Relaxed structures from a DFT study of these cases:
- an O vacancy with added H near the interface of SiO2 on Si0.75Ge0.25(001) strained to Si
- an O vacancy near the interface of SiO2 on Si0.75Ge0.25(001) strained to Si

They can include metastable forms and reference structures, such as a clean host or a free molecule. Learned potentials proposed many of the starting structures, and made any amorphous part.

A periodic cell (Ge20H7O68Si113, net moment 1 μB), relaxed in r2SCAN:
208
Lattice="10.8886 0 0 0 10.8886 0 0.5327 0.1803 30.2467" pbc="T T T"
O 8.318 2.715 0.25
O 2.806 8.203 0.156
Si 4.393 4.12 0.64
Si 1.648 7.107 0.598
Si 3.926 9.326 0.633
Si 1.271 1.287 0.713
Si 9.132 9.109 0.749
Si 7.24 1.572 0.764
Si 9.433 3.785 0.839
Si 7.441 7.384 0.761
Si 2.803 5.421 1.848
Si 5.571 8.21 1.944
Si 2.816 0.047 1.972
Si 8.311 5.53 1.967
Si 0.086 8.208 1.967
Si 5.672 2.775 2.055
Si 8.281 10.856 2.097
Si 10.926 2.615 2.181
Si 4.205 1.41 3.326
Si 1.491 4.079 3.32
Si 4.194 6.782 3.261
Si 1.46 9.56 3.343
Si 6.99 4.157 3.397
Si 9.69 6.811 3.375
Si 6.842 9.558 3.41
Si 9.603 1.284 3.521
Si 2.866 2.767 4.71
Ge 5.524 5.453 4.743
Si 2.859 8.179 4.654
Si 8.287 8.192 4.709
Ge 5.497 0.029 4.791
Si 8.3 2.763 4.781
Ge 0.128 5.418 4.761
Ge 0.115 10.826 4.841
Ge 1.523 6.843 6.13
Ge 6.935 6.846 6.145
Si 4.142 9.507 6.141
Ge 1.51 1.402 6.15
Ge 6.919 1.417 6.178
Si 4.182 4.084 6.155
Si 9.651 4.066 6.18
Si 9.6 9.482 6.189
Si 8.291 5.436 7.523
Si 2.858 5.454 7.534
Si 5.533 8.201 7.526
Si 10.992 8.162 7.535
Si 2.833 10.881 7.534
Si 8.283 10.89 7.543
Si 11.004 2.731 7.556
Si 5.536 2.764 7.553
Si 4.174 1.387 8.877
Si 9.627 1.373 8.915
Si 1.507 4.075 8.885
Si 6.937 4.091 8.904
Si 4.19 6.836 8.903
Si 9.638 6.798 8.885
Si 1.465 9.525 8.892
Si 6.906 9.541 8.893
Si 8.278 8.169 10.224
Si 2.869 2.749 10.271
Si 8.287 2.744 10.292
Ge 5.553 5.447 10.289
Ge 10.996 5.406 10.262
Si 2.842 8.208 10.271
Ge 5.52 10.915 10.272
Ge 10.983 10.871 10.303
Si 9.578 9.484 11.648
Ge 1.522 1.387 11.688
Ge 6.879 1.421 11.716
Si 4.208 4.072 11.699
Si 9.652 4.06 11.691
Ge 1.502 6.799 11.664
Ge 6.948 6.841 11.699
Si 4.161 9.57 11.681
Si 10.923 8.11 12.995
Si 5.539 8.248 13.023
Si 8.21 10.828 13.006
Si 11.023 2.729 13.066
Si 2.898 5.442 13.065
Si 8.312 5.417 13.06
Si 2.864 10.919 13.124
Si 5.518 2.785 13.177
Si 9.591 1.294 14.275
Si 1.422 9.448 14.279
Si 1.546 4.084 14.413
Si 9.601 6.793 14.448
Si 4.238 6.889 14.387
Si 6.976 4.135 14.499
Si 6.862 9.543 14.464
Si 4.164 1.429 14.586
Si 10.907 10.74 15.572
Si 8.346 2.648 15.735
Si 2.774 8.182 15.691
Ge 11.026 5.427 15.776
Ge 5.776 5.76 15.827
Si 8.259 8.184 15.793
Si 3.004 3.001 15.95
Ge 5.567 10.943 15.961
O 1.068 0.866 16.32
Si 10.071 3.622 16.973
Si 4.375 4.459 17.083
Si 1.695 6.634 17.068
Si 3.946 9.597 17.114
Si 9.457 9.687 17.061
Si 7.35 1.119 17.224
Si 0.794 2.002 17.442
O 2.292 2.639 17.446
H 2.851 5.644 17.455
Ge 6.954 7.146 17.52
O 8.409 10.826 17.605
H 3.023 10.498 17.861
O 5.321 3.619 18.112
H 9.687 4.01 18.34
O 10.009 8.941 18.415
O 1.113 7.215 18.482
Si 5.345 8.54 18.613
O 7.09 1.86 18.662
O 11.181 1.223 18.771
Si 6.497 3.284 19.148
O 7.642 4.433 19.222
O 9.607 6.413 19.241
Si 10.639 7.673 19.207
Si 8.033 6.008 19.415
O 5.941 9.839 19.451
O 4.746 7.518 19.765
Si 10.913 1.255 20.36
O 5.836 3.148 20.599
O 9.328 1.2 20.739
O 11.044 8.156 20.694
O 0.668 2.627 20.889
Si 5.638 10.419 20.94
O 4.656 0.812 20.982
O 7.729 6.347 20.987
O 0.699 10.799 20.983
O 3.257 2.996 21.218
Si 4.712 2.363 21.449
Si 4.549 7.683 21.372
O 1.583 4.987 21.624
Si 10.933 9.465 21.636
O 7.032 10.9 21.574
O 3.023 7.289 21.726
Si 1.781 3.368 21.783
O 4.914 9.218 21.765
Si 8.585 0.27 21.852
O 9.351 9.733 21.883
O 5.503 6.693 22.212
Si 6.998 6.128 22.422
Si 2.313 6.094 22.553
O 6.973 4.566 22.876
O 5.199 2.54 22.986
O 0.783 9.194 23.039
O 8.719 0.987 23.285
O 1.531 2.837 23.285
O 3.455 5.268 23.349
O 7.683 6.982 23.616
O 1.316 6.708 23.658
Si 6.186 3.512 23.834
H 1.974 3.25 24.034
Si 0.648 8.077 24.196
O 9.999 7.766 24.488
Si 8.07 1.22 24.738
O 7.182 2.573 24.69
O 5.317 4.372 24.896
Si 3.899 5.135 24.887
Si 8.567 7.234 24.948
O 7.17 10.81 25.148
O 2.726 4.218 25.541
O 1.343 8.606 25.536
O 4.023 6.587 25.569
O 9.298 1.448 25.763
O 8.714 5.827 25.753
O 7.942 8.378 25.919
O 5.422 8.84 25.951
H 2.802 10.604 26.076
Si 6.866 9.568 26.157
O 0.739 2.702 26.39
Si 4.526 7.676 26.66
Si 2.127 9.447 26.672
Si 2.015 3.582 26.846
Si 10.138 2.249 26.88
O 9.342 3.625 27.225
Si 8.955 5.204 27.23
O 3.237 8.421 27.3
O 3.099 2.635 27.575
O 5.27 4.173 27.655
O 6.909 10.201 27.654
O 1.611 4.802 27.814
O 5.387 6.853 27.768
O 1.077 9.977 27.786
O 10.165 6.048 27.932
O 5.355 1.466 27.972
O 10.335 1.208 28.113
O 7.586 5.377 28.064
Si 4.55 2.839 28.253
Si 6.004 5.463 28.336
Si 6.138 0.253 28.723
Si 0.565 5.551 28.789
Si 11.006 10.785 28.808
O 9.898 9.762 29.416
O 1.369 6.755 29.509
O 5.087 10.215 29.539
H 7.691 7.335 29.572
O 7.208 0.955 29.701
O 4.402 3.134 29.84
O 10.906 4.473 29.853
O 5.749 5.38 29.941
H 2.326 2.414 29.972
O 0.944 0.354 30.115

A periodic cell (Ge20H7O68Si113, charge +1), relaxed in r2SCAN:
208
Lattice="10.8886 0 0 0 10.8886 0 0.5327 0.1803 30.2467" pbc="T T T"
O 2.819 8.208 0.146
O 8.333 2.72 0.245
Si 4.415 4.122 0.633
Si 1.662 7.112 0.588
Si 3.942 9.328 0.624
Si 1.293 1.295 0.71
Si 9.152 9.115 0.748
Si 7.258 1.574 0.759
Si 9.448 3.792 0.828
Si 7.46 7.39 0.759
Si 2.821 5.426 1.839
Si 5.587 8.216 1.939
Si 2.836 0.051 1.968
Si 8.33 5.537 1.966
Si 0.105 8.214 1.965
Si 5.692 2.78 2.053
Si 8.3 10.862 2.094
Si 0.054 2.624 2.173
Si 4.223 1.417 3.324
Si 1.508 4.086 3.315
Si 4.21 6.788 3.254
Si 1.478 9.566 3.342
Si 7.008 4.163 3.397
Si 9.709 6.819 3.376
Si 6.858 9.564 3.406
Si 9.62 1.293 3.516
Si 2.883 2.776 4.708
Ge 5.539 5.461 4.74
Si 2.879 8.184 4.653
Si 8.304 8.202 4.708
Ge 5.516 0.036 4.788
Si 8.319 2.77 4.78
Ge 0.149 5.425 4.76
Ge 0.132 10.836 4.837
Ge 1.526 1.411 6.148
Ge 1.545 6.848 6.132
Ge 6.95 6.855 6.142
Si 4.162 9.514 6.139
Ge 6.938 1.424 6.177
Si 4.196 4.095 6.156
Si 9.67 4.074 6.18
Si 9.617 9.494 6.189
Si 5.554 2.774 7.548
Si 8.309 5.446 7.519
Si 2.877 5.462 7.548
Si 5.552 8.209 7.527
Si 11.012 8.171 7.53
Si 2.851 10.889 7.529
Si 8.3 10.902 7.55
Si 0.134 2.74 7.558
Si 4.19 1.398 8.87
Si 9.646 1.388 8.922
Si 1.518 4.081 8.901
Si 6.954 4.101 8.899
Si 9.657 6.809 8.879
Si 4.214 6.85 8.916
Si 1.484 9.532 8.888
Si 6.922 9.549 8.898
Si 8.304 8.176 10.224
Si 2.888 2.749 10.278
Si 8.303 2.766 10.294
Ge 11.004 5.421 10.272
Ge 5.582 5.455 10.297
Si 2.856 8.223 10.28
Ge 5.529 10.93 10.269
Ge 11.004 10.877 10.301
Si 9.604 9.489 11.648
Ge 1.542 1.381 11.698
Ge 6.895 1.435 11.704
Si 4.224 4.084 11.697
Si 9.653 4.088 11.711
Ge 1.517 6.809 11.671
Ge 6.992 6.842 11.708
Si 4.168 9.597 11.688
Si 11.036 2.741 13.045
Si 10.946 8.12 13.012
Si 5.567 8.262 12.984
Si 8.233 10.844 12.984
Si 2.91 5.447 13.068
Si 8.342 5.444 13.134
Si 5.542 2.802 13.167
Si 2.868 10.92 13.171
Si 9.613 1.314 14.248
Si 1.421 9.428 14.343
Si 1.546 4.076 14.413
Si 4.275 6.909 14.351
Si 6.883 9.55 14.417
Si 6.972 4.136 14.535
Si 9.662 6.834 14.525
Si 4.193 1.464 14.588
Si 10.908 10.787 15.578
Si 8.384 2.653 15.723
Si 2.818 8.142 15.729
Ge 5.753 5.773 15.848
Si 8.268 8.25 15.806
Ge 11.097 5.425 15.865
Ge 5.597 10.939 15.897
Si 3.005 3.023 15.971
O 1.087 0.906 16.315
Si 10.079 3.616 17.019
Si 4.097 4.737 17.081
Si 2.071 6.341 17.054
Si 3.971 9.639 17.081
Si 9.438 9.781 17.074
Si 7.304 1.163 17.176
Si 0.818 2.009 17.47
O 2.319 2.647 17.478
Ge 6.941 7.204 17.497
O 8.389 10.906 17.712
H 3.029 10.541 17.803
O 10.181 8.889 18.285
O 6.681 2.078 18.385
H 9.639 3.974 18.381
O 4.886 4.128 18.395
O 1.297 7.016 18.647
Si 5.336 8.585 18.592
O 11.209 1.2 18.782
Si 6.209 3.469 19.078
O 7.473 4.503 19.117
O 9.614 6.395 19.156
Si 10.633 7.64 19.182
Si 7.996 6.032 19.363
H 1.934 7.08 19.386
O 5.953 9.833 19.477
O 4.644 7.553 19.692
Si 10.897 1.227 20.365
O 5.769 3.136 20.578
O 11.088 8.135 20.639
O 9.304 1.133 20.706
O 0.615 2.602 20.924
O 4.648 0.78 21.011
O 7.793 6.336 20.957
Si 5.627 10.392 20.971
O 0.697 10.772 20.98
O 3.207 2.926 21.256
Si 4.53 7.651 21.321
Si 4.684 2.337 21.465
O 1.575 4.952 21.631
O 2.998 7.212 21.641
Si 10.94 9.436 21.627
O 7.024 10.848 21.615
Si 8.586 0.212 21.848
Si 1.742 3.327 21.819
O 4.885 9.172 21.757
O 9.349 9.665 21.828
O 5.514 6.641 22.086
Si 7.012 6.105 22.377
Si 2.325 6.047 22.562
O 6.985 4.544 22.818
O 5.206 2.527 22.983
O 0.795 9.14 23.012
O 8.776 0.915 23.277
O 1.476 2.833 23.325
O 3.492 5.248 23.335
O 7.643 6.968 23.59
O 1.353 6.687 23.665
Si 6.217 3.497 23.806
H 1.945 3.223 24.072
Si 0.64 8.039 24.191
O 9.983 7.712 24.405
O 7.238 2.559 24.625
Si 8.112 1.2 24.722
O 5.363 4.364 24.874
Si 3.939 5.117 24.882
Si 8.551 7.213 24.916
O 7.19 10.809 25.14
O 2.762 4.206 25.534
O 4.063 6.579 25.539
O 1.29 8.585 25.541
O 9.337 1.442 25.742
O 8.706 5.814 25.728
O 7.959 8.376 25.882
O 5.439 8.84 25.943
H 2.785 10.57 26.018
Si 6.884 9.566 26.149
O 0.763 2.712 26.385
Si 4.543 7.671 26.643
Si 2.117 9.43 26.653
Si 2.042 3.583 26.848
Si 10.162 2.25 26.87
O 9.349 3.62 27.201
Si 8.967 5.2 27.21
O 3.235 8.402 27.261
O 3.123 2.632 27.575
O 5.289 4.172 27.643
O 6.933 10.195 27.646
O 1.641 4.81 27.807
O 5.398 6.85 27.756
O 1.095 9.979 27.78
O 10.189 6.043 27.892
O 5.383 1.464 27.96
O 10.354 1.21 28.102
O 7.605 5.383 28.052
Si 4.577 2.835 28.248
Si 6.022 5.463 28.327
Si 6.161 0.25 28.716
Si 0.581 5.557 28.772
Si 11.027 10.79 28.803
O 9.92 9.769 29.415
O 1.375 6.763 29.5
O 5.106 10.214 29.528
H 7.711 7.337 29.57
O 7.228 0.952 29.698
O 4.434 3.13 29.836
O 10.909 4.482 29.833
O 5.768 5.382 29.932
H 2.353 2.428 29.977
O 0.971 0.365 30.103

A periodic cell (Ge20H7O68Si113, charge +1), relaxed in r2SCAN:
208
Lattice="10.8886 0 0 0 10.8886 0 0.5327 0.1803 30.2467" pbc="T T T"
O 2.818 8.206 0.149
O 8.33 2.719 0.245
Si 4.408 4.12 0.63
Si 1.659 7.111 0.585
Si 3.94 9.328 0.622
Si 1.288 1.29 0.703
Si 9.149 9.111 0.743
Si 7.255 1.573 0.755
Si 9.446 3.79 0.828
Si 7.458 7.387 0.754
Si 2.816 5.424 1.836
Si 5.586 8.214 1.935
Si 2.833 0.052 1.964
Si 5.689 2.779 2.049
Si 8.326 5.535 1.963
Si 0.102 8.213 1.962
Si 8.297 10.86 2.089
Si 0.052 2.62 2.17
Si 4.207 6.787 3.248
Si 4.22 1.417 3.32
Si 1.505 4.084 3.31
Si 1.476 9.567 3.335
Si 7.004 4.163 3.392
Si 9.706 6.818 3.371
Si 6.856 9.563 3.4
Si 9.618 1.29 3.511
Si 2.878 8.186 4.643
Si 2.881 2.776 4.703
Ge 5.536 5.461 4.735
Si 8.302 8.202 4.703
Ge 5.514 0.035 4.781
Si 8.317 2.769 4.772
Ge 0.146 5.423 4.754
Ge 0.13 10.835 4.832
Ge 1.523 1.411 6.142
Ge 1.544 6.849 6.119
Ge 6.948 6.855 6.136
Si 4.159 9.515 6.131
Ge 6.936 1.424 6.168
Si 4.193 4.097 6.151
Si 9.666 4.073 6.173
Si 9.615 9.493 6.183
Si 5.554 2.775 7.538
Si 8.306 5.445 7.512
Si 2.874 5.468 7.538
Si 5.55 8.211 7.519
Si 11.013 8.168 7.518
Si 2.85 10.891 7.521
Si 8.299 10.904 7.54
Si 11.019 2.739 7.552
Si 4.19 1.401 8.859
Si 9.642 1.388 8.917
Si 1.512 4.09 8.887
Si 6.952 4.1 8.893
Si 9.659 6.807 8.865
Si 4.214 6.852 8.909
Si 1.484 9.531 8.876
Si 6.921 9.552 8.887
Si 8.309 8.178 10.203
Si 2.889 2.765 10.255
Si 8.3 2.768 10.292
Ge 10.994 5.418 10.268
Ge 5.581 5.456 10.29
Si 2.857 8.227 10.271
Ge 5.532 10.936 10.258
Ge 11.002 10.871 10.289
Si 9.597 9.486 11.639
Ge 1.537 1.399 11.658
Ge 6.892 1.437 11.703
Si 4.22 4.088 11.691
Si 9.644 4.086 11.716
Ge 1.513 6.81 11.655
Ge 7.009 6.841 11.687
Si 4.176 9.601 11.675
Si 11.032 2.727 13.033
Si 10.937 8.108 12.999
Si 5.596 8.268 12.957
Si 8.231 10.842 12.98
Si 2.884 0.079 13.127
Si 2.894 5.447 13.056
Si 8.335 5.447 13.143
Si 5.538 2.811 13.166
Si 9.606 1.308 14.25
Si 4.312 6.892 14.303
Si 1.394 9.503 14.258
Si 1.544 4.056 14.397
Si 6.892 9.544 14.421
Si 6.946 4.149 14.549
Si 9.659 6.836 14.537
Si 4.199 1.473 14.595
Si 2.978 8.363 15.51
Si 10.897 10.784 15.593
Si 8.352 2.637 15.712
Ge 11.063 5.354 15.833
Si 8.27 8.25 15.824
Ge 5.722 5.793 15.885
Ge 5.608 10.941 15.901
Si 2.993 3.025 15.977
O 1.091 0.901 16.312
H 2.105 7.361 16.379
Si 10.04 3.578 17.014
Si 4.069 4.732 17.123
Si 3.98 9.675 17.12
Si 9.458 9.752 17.116
Si 7.314 1.15 17.191
Si 1.866 6.085 17.365
Si 0.797 1.994 17.474
O 2.289 2.659 17.479
Ge 6.941 7.209 17.516
O 8.403 10.9 17.716
H 3.001 10.583 17.772
O 10.176 8.866 18.313
O 6.697 2.067 18.396
H 9.612 3.969 18.369
O 4.894 4.094 18.392
O 1.199 6.933 18.588
Si 5.338 8.578 18.625
O 11.203 1.181 18.782
Si 6.221 3.459 19.091
O 7.471 4.505 19.114
O 9.588 6.385 19.169
Si 10.696 7.58 19.176
Si 7.997 6.031 19.386
O 5.933 9.86 19.471
O 4.703 7.54 19.734
Si 10.908 1.216 20.374
O 5.783 3.131 20.59
O 9.315 1.147 20.717
O 11.061 8.112 20.651
O 0.641 2.596 20.904
O 4.64 0.788 21.018
O 7.763 6.329 20.971
Si 5.628 10.406 20.979
O 0.695 10.756 20.979
O 3.22 2.947 21.255
Si 4.536 7.658 21.358
Si 4.687 2.344 21.476
O 1.573 4.958 21.633
Si 10.931 9.411 21.616
O 7.028 10.876 21.602
O 3.016 7.249 21.711
Si 1.749 3.338 21.814
O 4.908 9.184 21.772
O 9.343 9.675 21.837
Si 8.591 0.222 21.853
O 5.511 6.651 22.142
Si 7.007 6.105 22.403
Si 2.32 6.058 22.562
O 6.986 4.543 22.842
O 5.207 2.526 22.995
O 0.779 9.137 23.012
O 8.768 0.928 23.284
O 1.479 2.824 23.315
O 3.476 5.235 23.338
O 7.662 6.967 23.603
O 1.338 6.675 23.675
Si 6.212 3.497 23.824
H 1.931 3.225 24.065
Si 0.644 8.04 24.193
O 9.992 7.72 24.452
Si 8.105 1.198 24.729
O 7.227 2.557 24.651
O 5.351 4.363 24.886
Si 3.927 5.115 24.88
Si 8.558 7.212 24.935
O 7.188 10.801 25.142
O 2.754 4.203 25.54
O 4.052 6.577 25.542
O 1.315 8.595 25.532
O 8.701 5.807 25.741
O 9.329 1.436 25.754
O 7.952 8.367 25.902
O 5.433 8.838 25.943
H 2.802 10.581 26.043
Si 6.88 9.56 26.15
O 0.757 2.706 26.389
Si 4.538 7.668 26.642
Si 2.127 9.432 26.655
Si 2.036 3.578 26.848
Si 10.157 2.245 26.876
O 9.348 3.614 27.216
Si 8.962 5.193 27.22
O 3.238 8.401 27.273
O 3.115 2.628 27.58
O 5.283 4.169 27.649
O 6.927 10.192 27.648
O 1.636 4.804 27.812
O 5.399 6.847 27.753
O 1.095 9.973 27.781
O 10.182 6.04 27.904
O 5.377 1.463 27.962
O 10.355 1.207 28.11
O 7.602 5.373 28.066
Si 4.57 2.832 28.248
Si 6.018 5.461 28.327
Si 6.157 0.248 28.714
Si 0.578 5.554 28.774
Si 11.026 10.783 28.801
O 9.917 9.762 29.412
O 1.373 6.761 29.5
O 5.102 10.215 29.53
H 7.708 7.334 29.566
O 7.224 0.95 29.698
O 4.426 3.126 29.838
O 10.914 4.482 29.842
O 5.758 5.384 29.934
H 2.342 2.42 29.965
O 0.966 0.352 30.109

A periodic cell (Ge20H7O68Si113, charge -1), relaxed in r2SCAN:
208
Lattice="10.8886 0 0 0 10.8886 0 0.5327 0.1803 30.2467" pbc="T T T"
O 2.81 8.206 0.142
O 8.324 2.716 0.238
Si 4.393 4.126 0.627
Si 1.652 7.112 0.589
Si 3.931 9.329 0.621
Si 1.271 1.294 0.7
Si 7.445 7.388 0.749
Si 9.135 9.111 0.737
Si 7.244 1.574 0.754
Si 9.433 3.79 0.833
Si 2.807 5.425 1.838
Si 5.575 8.214 1.933
Si 2.819 0.051 1.955
Si 5.675 2.779 2.04
Si 8.311 5.534 1.957
Si 0.089 8.212 1.956
Si 8.286 10.858 2.085
Si 0.043 2.622 2.17
Si 4.209 1.412 3.313
Si 1.498 4.082 3.312
Si 4.2 6.785 3.25
Si 1.466 9.564 3.33
Si 6.993 4.159 3.386
Si 9.693 6.813 3.363
Si 6.848 9.559 3.399
Si 9.611 1.286 3.508
Si 2.866 8.184 4.641
Si 2.873 2.768 4.701
Ge 0.133 5.422 4.75
Ge 5.531 5.455 4.734
Si 8.293 8.194 4.701
Ge 5.503 0.032 4.778
Si 8.307 2.765 4.768
Ge 0.124 10.831 4.831
Ge 1.52 1.404 6.143
Si 4.189 4.086 6.147
Ge 1.528 6.848 6.114
Ge 6.943 6.846 6.138
Si 4.151 9.509 6.13
Ge 6.928 1.419 6.164
Si 9.659 4.067 6.169
Si 9.61 9.484 6.177
Si 11.013 2.734 7.548
Si 5.547 2.764 7.542
Si 8.303 5.436 7.516
Si 2.862 5.46 7.519
Si 5.541 8.202 7.517
Si 11.002 8.165 7.523
Si 2.844 10.88 7.527
Si 8.293 10.892 7.529
Si 4.189 1.385 8.867
Si 9.638 1.37 8.902
Si 1.515 4.085 8.875
Si 6.95 4.087 8.895
Si 4.192 6.84 8.892
Si 9.652 6.801 8.875
Si 1.476 9.524 8.885
Si 6.921 9.542 8.881
Si 8.294 8.172 10.215
Si 8.302 2.739 10.282
Si 2.882 2.756 10.251
Ge 5.556 5.446 10.267
Ge 11.009 5.414 10.261
Si 2.851 8.21 10.273
Ge 5.538 10.913 10.264
Ge 10.993 10.871 10.294
Si 9.596 9.481 11.648
Ge 1.531 1.404 11.663
Ge 6.903 1.409 11.711
Si 4.222 4.069 11.684
Si 9.663 4.058 11.68
Ge 1.514 6.803 11.674
Ge 6.944 6.843 11.669
Si 4.177 9.575 11.68
Si 8.306 5.423 13.02
Si 10.938 8.115 13.01
Si 5.554 8.241 13.019
Si 8.233 10.825 13.012
Si 11.043 2.736 13.057
Si 2.922 5.435 13.058
Si 2.869 10.941 13.096
Si 5.541 2.782 13.16
Si 9.633 1.287 14.271
Si 1.463 9.465 14.27
Si 1.569 4.086 14.417
Si 9.607 6.753 14.422
Si 4.268 6.869 14.39
Si 7.004 4.126 14.481
Si 6.895 9.513 14.466
Si 4.19 1.427 14.572
Si 10.925 10.712 15.6
Si 8.394 2.651 15.707
Si 2.778 8.137 15.68
Ge 11.095 5.473 15.776
Ge 5.804 5.729 15.82
Si 8.34 8.187 15.798
Si 3.03 3.003 15.947
Ge 5.592 10.921 15.93
O 1.077 0.887 16.303
Si 0.851 7.514 16.822
Si 10.102 3.663 16.951
Si 4.311 4.545 17.093
Si 3.947 9.581 17.069
Si 9.546 9.627 17.13
Si 7.386 1.104 17.171
Si 0.81 2.02 17.428
O 2.32 2.636 17.442
Ge 6.978 7.154 17.49
O 8.448 10.832 17.578
H 3.338 5.454 17.759
H 3.032 10.49 17.818
O 5.179 3.78 18.252
H 9.681 4.032 18.315
O 6.993 1.906 18.549
O 1.021 7.316 18.486
Si 5.346 8.535 18.582
O 9.837 9.013 18.661
O 11.212 1.225 18.761
Si 6.437 3.312 19.122
O 7.612 4.432 19.208
O 9.585 6.408 19.32
Si 10.575 7.706 19.31
Si 8.007 6.006 19.406
O 5.919 9.842 19.433
O 4.772 7.511 19.753
Si 10.921 1.239 20.34
O 5.881 3.084 20.615
O 9.331 1.19 20.711
O 11.019 8.12 20.817
O 0.674 2.603 20.898
Si 5.629 10.409 20.923
O 4.636 0.792 21.006
O 7.67 6.339 20.981
O 0.695 10.784 20.985
O 3.272 3.003 21.211
Si 4.719 2.348 21.448
Si 4.546 7.676 21.351
O 7.03 10.891 21.549
O 1.573 4.976 21.615
O 3.012 7.29 21.696
Si 10.929 9.477 21.687
Si 8.575 0.292 21.836
Si 1.79 3.358 21.77
O 4.919 9.205 21.759
O 9.355 9.77 21.961
O 5.467 6.685 22.231
Si 6.966 6.123 22.419
Si 2.298 6.1 22.522
O 6.956 4.565 22.889
O 5.184 2.535 22.998
O 0.791 9.242 23.098
O 8.668 1.065 23.25
O 1.555 2.832 23.28
O 3.434 5.279 23.337
O 1.307 6.72 23.632
O 7.659 6.981 23.612
Si 6.163 3.515 23.841
H 1.997 3.265 24.017
Si 0.641 8.074 24.2
O 9.988 7.756 24.467
Si 8.054 1.245 24.721
O 7.149 2.587 24.727
O 5.291 4.385 24.895
Si 3.88 5.155 24.87
Si 8.555 7.233 24.93
O 7.179 10.814 25.129
O 2.707 4.243 25.534
O 4.01 6.606 25.557
O 1.316 8.547 25.576
O 9.298 1.462 25.735
O 8.706 5.829 25.744
O 7.944 8.381 25.909
O 5.426 8.85 25.937
H 2.769 10.579 26.02
Si 6.872 9.576 26.138
O 0.738 2.705 26.385
Si 4.53 7.687 26.646
Si 2.117 9.433 26.664
Si 2.013 3.589 26.835
Si 10.134 2.252 26.862
O 9.34 3.628 27.214
Si 8.956 5.208 27.218
O 3.251 8.438 27.3
O 3.107 2.642 27.551
O 5.281 4.174 27.643
O 6.914 10.211 27.636
O 5.394 6.855 27.746
O 1.614 4.8 27.817
O 1.088 9.989 27.785
O 10.17 6.05 27.915
O 5.354 1.468 27.963
O 10.324 1.204 28.09
O 7.592 5.381 28.061
Si 4.553 2.844 28.238
Si 6.008 5.468 28.323
Si 6.143 0.256 28.71
Si 0.566 5.556 28.781
Si 11.002 10.79 28.797
O 9.898 9.761 29.4
O 1.369 6.762 29.497
O 5.097 10.214 29.525
H 7.695 7.341 29.559
O 7.214 0.96 29.686
O 4.398 3.143 29.824
O 10.902 4.482 29.844
H 2.324 2.411 29.948
O 5.746 5.388 29.927
O 0.928 0.368 30.106
